Computed values

When ZrNi2Ag3 in P6/mmm (on the lattice of ZrNi2Zn3) is calculated with r²SCAN (remark: without LO-TO splitting), the ω_max(Γ) is 443 cm-1.